Computed values

alpha-aluminium oxide [R-3c], Os substitutional on Al (OsAl), charge +1, spin 1, about C1 symmetry, nucleus: O with 3 Al at 1.85 to 2.00 Å and 1 Os at 1.99 Å, 1.99 Å from the atom with the most spin / PBEsol on HSE06 geometries (remark: not fully relaxed) / isotropic ¹⁷O hyperfine coupling a: -1.49 MHz / axial ¹⁷O hyperfine coupling b (A∥ = a + 2b): -5.25 MHz / net spin on the atom (in its Voronoi cell): 0.073 electrons
bare Mo(110), band of the antisymmetric Mo-N stretch of NH bonded to three Mo (the higher in wavenumber of 2 such; one mode per cell) at the reacting site after the step NH2* → NH* + H* (earlier: NH2 is adsorbed alone), 1.1 nm² cell / PBEsol (remark: such values missed their lab check in r2SCAN+rVV10; the product may have lower forms) / harmonic wavenumber: 422 cm-1